{"formula": "(In + Mo)-doped rutile TiO2 (16-f.u. cell, Ti sites substituted with 2 In and 1 Mo)", "case": "lowest arrangement found, stress-free, space group P1", "xc": "r2SCAN+rVV10", "remark": "not checked against measurements; the rutile cell can't hold a distortion that may lower it", "O contribution to the valence band maximum": 0.98, "Mo-projected weight of the conduction band edge": 0.45, "Ti-projected weight of the conduction band edge": 0.33, "O-projected weight of the conduction band edge": 0.21}
{"formula": "8-formula-unit perovskite BaZrO3 cell containing 1 N and 1 F in place of O atoms", "case": "lowest arrangement found, stress-free, space group Pmm2", "xc": "r2SCAN+rVV10", "remark": "not checked against measurements; its symmetry isn't settled", "O contribution to the valence band maximum": 0.53, "N contribution to the valence band maximum": 0.39, "Zr-projected weight of the conduction band edge": 0.89, "Ba-projected weight of the conduction band edge": 0.07}